Calculated properties

ScAlO3 (R3c, No. 161) by HSE03 → calculated bandgap 6.39 eV
theta-TaN, +2.4% biaxial strain in the (0001) plane by GGA-PBEsol → calculated bandgap 0.00 eV; vs expt.: unstrained TaN (ε, hexagonal, P-62m): band gap 0 eV (a metal, no gap)
CdPb3SeTe3 (P4/mmm, No. 123) by GGA-PBEsol (remark: doubtful) → electronic density of states near the Fermi level (within about 0.2 eV) 0.088 states/eV per atom
Ca2ZnN2 (I4/mmm, No. 139), +1.6% biaxial strain in the (001) plane by GGA-PBEsol → a 3.607 Å, lattice constant c 12.39 Å, ρ 3.576 g/cc, average nearest-neighbor distance 2.034 Å, smallest first-neighbour distance of calcium 2.352 Å, maximum first-shell Ca–neighbour separation r_max 2.558 Å; vs expt.: unstrained Ca2ZnN2 (I4/mmm): a = 3.583, c = 12.658 Å
TaSi4C5 (P3m1), +1.5% biaxial strain in the (0001) plane by r²SCAN → a 3.185 Å, lattice constant c 13.00 Å, ρ 5.137 g/cc, average nearest-neighbor distance 1.923 Å, smallest first-neighbour distance of tantalum 2.040 Å, maximum first-shell Ta–neighbour separation r_max 2.156 Å
Hf2ZrSi3N8 (P1), +2% biaxial strain in the (010) plane by MACE-MPA-0+D3(BJ) (machine-learned potential) → strain energy 7.873 meV/atom, average in-plane normal stress (+ tensile, − compressive) 5.242 GPa
PbBiFeTiO6 (Imm2, No. 44) by GGA-PBEsol → net magnetization 0.50 μB per atom
SbVP2Br2 (P-6m2, No. 187) by PBE+D3(BJ) → electronic density of states near the Fermi level (within about 0.2 eV) 0.565 states/eV per atom
Sc2InGaSiO8 (Cm, No. 8) by r²SCAN → CBM effective mass 0.50 m₀
BaNi2P2O8 (R-3, No. 148) by PW91 → net magnetization 0.00 μB per atom
ordered Sn0.25Si0.75 (P3m1, No. 156), +1.6% uniaxial strain along [11-20] by LDA → strain energy 1.876 meV/atom, tension-positive uniaxial stress 1.817 GPa
ZrSn3S8 (R-3m, No. 166) by HSE → calculated bandgap 1.50 eV